First-principles data

We ran AM05 on orthorhombic CdSrNa2Sb2 (space group Pmc21, no. 26) and found that its calculated gap between filled and empty levels is 0.179 eV. We ran PBE+D3(BJ) on a Se_{Sb} center in orthorhombic AlGaAsSb (space group Pmm2, no. 25) (25% Se doping) and found that its calculated gap between filled and empty levels is 0.000 eV. We ran SCAN on Bi substituting for Te in In2Ga2Se3Te (space group P3m1) (1 in 4) and found that its calculated gap between filled and empty levels is 0.000 eV. When a neutral Bi_{Te} center (site 4 of 6) in monoclinic Bi3SbTe6 (space group Cm, no. 8) (supercell of 30 atoms) is calculated with revPBE+D3(BJ), the calculated gap between filled and empty levels is 0.000 eV. We ran mBJ on InAlAsBi (space group Pm) and found that its calculated gap between filled and empty levels is 0.000 eV. We ran RPBE on a neutral Ga-on-Te antisite in Ga4TeSe2S (space group P3m1) (32-atom cell) (remark: doubtful: the moment doesn't fit the electron count, so bands are partly filled on this k-mesh) and found that its calculated gap between filled and empty levels is 0.000 eV. We ran DFT-LDA on a neutral O_{i} center in trigonal AlIn2Sb2As (space group P3m1, no. 156) (supercell of 24 atoms) and found that its calculated gap between filled and empty levels is 0.031 eV. We ran PBE0@PBE on a C_{N} center (site 2 of 4) in monoclinic GeSi2N4 (space group P21/m, no. 11) (1/16 substitution) and found that its calculated gap between filled and empty levels is 2.785 eV, its net spin moment of the cell is 1 μB and its largest spin moment on one atom is 0.232 μB. When a Ta_{Zr} center in monoclinic ZrSe2 (space group P21/c, no. 14) (12.5% Ta doping) is calculated with HSE, the calculated gap between filled and empty levels is 0.469 eV, the net spin moment of the cell is 1 μB and the largest spin moment on one atom is 0.666 μB. We ran r2SCAN+D4 on a Sb_{Te} center in beta-Ag2Te (1/8 substitution) and found that its calculated gap between filled and empty levels is 0.000 eV. When GeSb2Se2Te2 (space group R3m) is calculated with optB88-vdW, the calculated gap between filled and empty levels is 0.132 eV. We ran TPSS on Na2MgSn (space group P63/mmc) (under +1.5% of biaxial strain in the (0001) plane) and found that its calculated gap between filled and empty levels is 0.000 eV. We ran r2SCANh on a neutral O vacancy (next to 2 Ti) in Pb2ZrTiO6 (space group Pm) (30-atom cell) and found that its calculated gap between filled and empty levels is 1.661 eV. We ran r²SCAN on a Sn_{In} center (site 4 of 5) in trigonal GaIn5P6 (space group P3m1, no. 156) (20% Sn doping) and found that its calculated gap between filled and empty levels is 0.000 eV. We ran PBEsol+D3 on a Cd_{Na} center in hexagonal BeNaAs (space group P63/mmc, no. 194) (25% Cd doping) and found that its calculated gap between filled and empty levels is 0.000 eV. We ran HSE03 on a neutral V_{Ga} center in hexagonal NbGaC2 (space group P63mc, no. 186) (supercell of 32 atoms) (remark: doubtful: the moment doesn't fit the electron count, so bands are partly filled on this k-mesh) and found that its calculated gap between filled and empty levels is 0.000 eV, its net spin moment of the cell is 1.5 μB and its largest spin moment on one atom is 0.185 μB. When a neutral Ga vacancy (site 2 of 6) in Ga6AlAs7 (space group Cm) (42-atom cell) is calculated with GGA-PBEsol, the calculated gap between filled and empty levels is 0.000 eV. When a neutral Si vacancy (site 5 of 9) in SnSi9 (space group Cm) (30-atom cell) is calculated with r²SCAN (remark: doubtful: the moment doesn't fit the electron count, so bands are partly filled on this k-mesh), the calculated gap between filled and empty levels is 0.000 eV. When a Sb_{Te} center (site 5 of 5) in monoclinic Mo2W2Te5Se3 (space group Cm, no. 8) (20% Sb doping) is calculated with PBE+D3(BJ), the calculated gap between filled and empty levels is 0.000 eV. We ran DFT-LDA on a sheet of Pt2SSe2Te and found that its calculated gap between filled and empty levels is 0.177 eV. When a neutral V_{W} center (site 4 of 4) in monoclinic W4S7Se (space group Cm, no. 8) (supercell of 24 atoms) is calculated with GFN1-xTB (tight binding), the calculated gap between filled and empty levels is 0.190 eV. We ran GGA-PBEsol on a neutral V_{In} center (site 2 of 2) in tetragonal Al2GaIn3Sb6 (space group P-4m2, no. 115) (supercell of 24 atoms) and found that its calculated gap between filled and empty levels is 0.000 eV. When rhombohedral Sc4YN5 (space group R-3m, no. 166) is calculated with vdW-DF, the calculated gap between filled and empty levels is 0.124 eV. When a Se_{P} center in rhombohedral HgLiP (space group R3m, no. 160) (25% Se doping, +3% biaxial strain in the (111) plane) is calculated with PBE+D3(BJ), the calculated gap between filled and empty levels is 0.000 eV.